Simulation summary

The (100) facet of tantalum pentoxide (Cmmm) (film 3.9 angstroms in thickness) was studied in DFT (r2SCAN), where its ionization potential (IP) equals 7.08 eV.
HfTi3N4 (Cmmm) was studied in DFT (r2SCAN), where its density of states within about 0.4 eV of the Fermi energy equals 0.406 states/eV per atom.
The (010) surface of SnGeSb2Te5 (Cm) (9.3 Å film) was studied in PET-MAD-S 1.6 (machine-learned potential), where its surface energy γ equals 0.22 J/m^2.
The (010) facet of Pb$_{3}$Se$_{2}$Te (C2/m) (film 20.2 angstroms in thickness) was studied in PW91, where its ionization potential (IP) equals 4.70 eV.
Within DFT (PBEsol), B$_{4}$PN$_{3}$ (P-43m) is found to have a bulk modulus K of 290 GPa.
The (001) surface of Cr3Se4 (C2/m) (16.8 Å film) was studied in DFT (PBEsol), where its surface energy γ equals 1.23 J/m^2.
A neutral missing Zn atom (VZn) in zinc metasilicate (Imm2) (30-atom supercell, elemental reference states) was studied in RPBE (remark: doubtful: it includes the strain energy of another functional's geometry), where its formation energy equals 3.94 eV.
Within LAK, O substituting for N in Zr2N (P42/mnm) (1 in 8) is found to have a density of states within about 0.4 eV of the Fermi energy of 0.416 states/eV per atom.